{"compound": "Ti6VSb2", "space_group": "P-62m, No. 189", "system": "substitutional tin impurity at the antimony site, 1 in 6", "method": "optB88-vdW", "remark": "doubtful: it includes the strain energy of another functional's geometry", "substitutional energy [eV]": 0.58}
{"compound": "AgCu8Se6", "space_group": "R-3", "system": "Te substituting for Se, 1 in 12", "method": "vdW-DF2", "remark": "doubtful: it includes the strain energy of another functional's geometry", "substitutional energy [eV]": 0.14}
{"compound": "Ba3Ge2Si2", "space_group": "Immm", "system": "Ga substituting for Si, 1 in 10", "method": "r2SCAN", "remark": "doubtful: the cells may differ in a second way, such as a distortion that only some of them made, so their differences needn't come from the stated change", "substitutional energy [eV]": -0.45}
{"compound": "Cd4Hg2Se3Te3", "space_group": "P3m1, No. 156", "system": "substitutional antimony impurity at the mercury site (next to 1 Se and 3 Te), 1 in 6", "method": "r2SCAN+rVV10", "remark": "doubtful: it includes the strain energy of another functional's geometry", "substitutional energy [eV]": 1.75}
{"compound": "ScCo", "space_group": "Pm-3m, No. 221", "system": "substitutional iridium impurity at the cobalt site, 1 in 16", "method": "PBEsol", "remark": "doubtful", "substitutional energy [eV]": -1.32}
{"compound": "Ga3Bi", "space_group": "P4mm", "system": "Sb substituting for Bi, 1 in 8", "method": "HSE06", "substitutional energy [eV]": -0.07}
{"compound": "HfCl2Br2", "space_group": "P2/c, No. 13", "system": "substitutional vanadium impurity at the hafnium site, 1 in 6", "method": "rVV10", "substitutional energy [eV]": 3.28}
{"compound": "PdNiIn4", "space_group": "Fmmm, No. 69", "system": "substitutional magnesium impurity at the indium site, 1 in 16", "method": "MS-B86bl", "remark": "doubtful: it includes the strain energy of another functional's geometry", "substitutional energy [eV]": -0.33}